Computed values

RbZn7Pd7TaF48 (R3) | r2SCAN0 | formation energy per atom: -2.12 eV/atom
LiCu5As2S8 (Pm) | r2SCAN | formation energy per atom: -0.40 eV/atom
SnIrI5 (P21) | r2SCAN | formation energy per atom: -0.36 eV/atom
Bi16Ge2Si10O49 (P1) | HSE06 | formation energy per atom: -1.88 eV/atom
CsNaMnAs2O6 (P21/c) | r2SCAN+U | formation energy per atom: -1.78 eV/atom
ScAsO3 (P6322) | r2SCAN+rVV10 | formation energy per atom: -2.56 eV/atom
Ni3MnO6 (R3) | HSE06 | formation energy per atom: -1.33 eV/atom
Cs3Lu3HfO8 (P63/m) | r2SCAN | formation energy per atom: -3.10 eV/atom
Y17Zr2N21 (P4/mmm) | r2SCAN | formation energy per atom: -1.83 eV/atom
SnTaO3 (C2) | r2SCAN | formation energy per atom: -2.36 eV/atom
CuSc23Se24S24 (P1) | r2SCAN | formation energy per atom: -1.62 eV/atom
zircon-type lanthanum orthovanadate | r2SCAN | formation energy per atom: -3.30 eV/atom
cobalt diantimonide (P21/c) | r2SCAN | formation energy per atom: -0.02 eV/atom
SrSnF6 (P-31c) | rev-vdW-DF2 | formation energy per atom: -3.15 eV/atom
Ca2Tl3InN (P3m1) | r2SCAN+rVV10 | formation energy per atom: -0.46 eV/atom
Ta7Nb12N20 (P-6m2) | r2SCAN | formation energy per atom: -1.27 eV/atom
Sr2P7I (P213) | r2SCAN | formation energy per atom: -0.81 eV/atom
CsAuTe (R-3) | r2SCAN+rVV10 | formation energy per atom: -0.67 eV/atom
Nb3Se7 (P63/m) | vdW-DF-cx | formation energy per atom: -0.71 eV/atom
LaNi4 (R-3m) | r2SCAN | formation energy per atom: -0.22 eV/atom
Ti6Ru6OsAl (R-3) | r2SCAN | formation energy per atom: -0.84 eV/atom
Mg3CdTe4 (P63/mmc) | r2SCAN+rVV10 | formation energy per atom: -0.84 eV/atom
InGa2AlO6 (C2/m) | r2SCAN | formation energy per atom: -2.29 eV/atom
Ti2TaPbC2 (P63/mmc) | r2SCAN | formation energy per atom: -0.74 eV/atom